First-principles data

compound  space group  system  theory  remark  result
O vacancy decorated with 2 F atoms near the amorphous ZrO2/amorphous SiO2 interface  -  a-ZrO2 side of interface 1, d = 1.2 Å  HISS  one site in one model; shallow levels aren't counted  stable charge state across the a-ZrO2 band gap 0.00 e
the gas-phase oxygen transfer TaHCp2 + N2O → TaH(O)Cp2 + N2  -  -  PW6B95-D3(BJ)//ωB97X-D3(BJ)  the same calculation in ωB97M-V missed its lab check on activation energies; strong spin-orbit coupling is left out; a far lower saddle may exist  enthalpic barrier at 298 K from infinitely separated reactants along the singlet reaction path -19.0 kJ/mol
Cu at the coincidence interface of Rh(111) with N-terminated WC-type TaN(0001)  -  substituting for Rh 0.8 Å from the interface plane, one solute atom per 1.00 nm², matched at 16:13 surface cells, rotated by 13.9°, TaN strained by 1.5% and 1.5%  r²SCAN  not checked against measurements; an idealized interface, with no sites tried inside the TaN  solute segregation energy, referenced to a substitutional site in bulk Rh (negative values favour segregation) -0.37 eV
hydroxylated wurtzite ZnO(10-10), with 3.0 terminal OH, 3.0 bridging OH and 3.0 H2O per nm²  -  reaction O-H* + GaMe3 → O-GaMe2* + CH4 (first ligand exchange), 1.34 nm² cell  RPBE//r2SCAN+rVV10  not checked against measurements  reactant adsorption energy (negative if bound) 0.18 eV; reaction energy from separated reactants to separated products -1.39 eV; E_rxn with the gaseous product still adsorbed, relative to the separated reactants -1.20 eV; product desorption energy -0.18 eV
S hopping along the coincidence-site interface of Ir(111) with Si-terminated cubic 3C-SiC(111)  -  4:3 coincidence cell, rotation angle 30°, SiC strained by 1.9% and 1.9%  GGA-PBEsol  the same calculation in r2SCAN missed its lab check; an idealized interface  E_m(S_Ir–V_Ir) along [-101] 2.44 eV; E_m(S_Ir–V_Ir) along [1-21] 2.44 eV; migration energy of the S interstitial or interstitialcy along [-101] 1.78 eV; migration energy of the S interstitial or interstitialcy along [1-21] 1.78 eV
the reaction CN* → C* + N* on Pt(111)  -  -  rev-vdW-DF2  not checked against measurements  Δ_rE for separately adsorbed species -0.15 eV
H loss from adsorbed Si3H8 to give SiH3SiHSiH3* and H* on the Ni/Si termination of NiSi(111) after preadsorption of 2.6 PF3/nm²  -  cell cross-section 1.16 nm^2  rev-vdW-DF2  not checked against measurements; an adsorbed state may be short-lived  Δ_rE for separately adsorbed species -1.29 eV
the first transition state in the aqueous cleavage of the Si-Ge bond of SiH3-GeH3 (a cluster model of SiGe) by HF2⁻ with NH4⁺  -  3 further explicit waters, etchant at 1 mol/L, its parts already together, associative path; at this point: Si-F forms and 2 H transfers  ωB97M-V/SMD//B3LYP-D4  -  Si-Ge WBO (bond to leaving group) 0.88; IAO partial charge of the central Si 0.60 e; intrinsic atomic orbital (IAO) charge of the departing germanium 0.10 e; Wiberg bond index of the forming Si–F bond 0.18
bare (001) surface of the monoclinic polymorph of ZrO2  -  ordered monolayer of the carboxylic acid C13H26O2 (R-COOH → RCOO* + H*, R = dodecyl, H* on a surface anion), molecular coverage 3.73 nm⁻², 1 per periodic cell  optB88-vdW on rev-vdW-DF2 geometries  not checked against measurements; the surface may rebuild to a lower form; includes a rearrangement of the surface  energy of reaction per attached molecule starting from the unfunctionalised substrate and the gas (negative if downhill) -3.67 eV
AlI3 on Al-terminated Al3Ta(110) with a preadsorbed CH3O density of 8.6 × 10¹⁴ cm⁻²  -  cell cross-section 1.4 nm^2  rev-vdW-DF2  an adsorbed state may be short-lived; the layer has a lower arrangement that the search missed  intra-adsorbate Al–I bond length 2.51 angstrom
Rh_3/CH3–Si(111) (one CH3 on each top-layer Si atom)  -  unreacted adsorbed state  r2SCAN+rVV10  this method missed its lab check; may include a change of the surface itself; an atom lies within the surface; the lowest form lies wholly beneath the top layer; the two forms lie at unlike depths, so it's no preference of shape; the flat form may be barely stable, or a saddle; the flat form isn't level  energy of the heaped or upright form relative to the flat-lying form 8.57 eV
interstitial H near the interface of SiO2 on Si0.75Ge0.25(110) strained to Si  -  d = 0.2 Å from interface 1 into Si0.75Ge0.25, q = +1: 1 Si neighbours, q = -1: 1 Si neighbours  HSE06  one site in one model; its rebonding leaves an atom further out short of a bond; its depth differs with its charge; this method missed its lab check  effective correlation energy U_eff at charge state 0 -0.72 eV
GaAlSb2  P-4m2  Ge incorporated on the Sb sublattice, alloy with ordered site occupancies  r2SCAN+rVV10  -  Bader charge of the Ge atom in charge state -1 -1.28 e
PtSi (platinum silicide)  Pnma  MnP prototype, b < a < c setting, pure shear stress on (101) along [010], other strains free to relax  r²SCAN  in r2SCAN the structure is unstable, or nearly so, even before it's strained  length of the most stretched Pt–Si bond at 14% shear strain 3.145 angstrom; length of the most stretched Pt–Si bond at 15.4% shear strain 3.199 angstrom; length of the most stretched Pt–Si bond at 17.5% shear strain 3.296 angstrom; length of the most stretched Pt–Si bond at 21% shear strain 3.628 angstrom
the aqueous cleavage of the Ge-Ge bond of GeH2(GeH3)-GeH3 (a cluster model of germanium) by HF2⁻  -  4 further explicit waters, etchant at 1 mol/L, direct path with no adduct  ωB97M-V/SMD//B3LYP-D4  this method missed its lab check; the vibrations don't confirm a saddle  TS2 electronic energy (H transfer, vs. free reactants) 97.5 kJ/mol
fluorinated α-Al2O3(0001), with 15.3 F per nm²  -  ligand transfer F* + SiH2Cl2 → Cl* + SiH2FCl, which hands Cl to a top Al atom (originally bonded to 3 O and 3 F), 1.37 nm² cell  r2SCAN+rVV10  this method missed its lab check on barriers; a surface atom is also pulled from its site  energy barrier from the adsorbed state 3.05 eV; E_TS relative to the separated reactants 2.78 eV; E_TS − E_products(ads) 0.96 eV; overall activation energy with desorption included, taken as the largest climb from any state to a later one 3.05 eV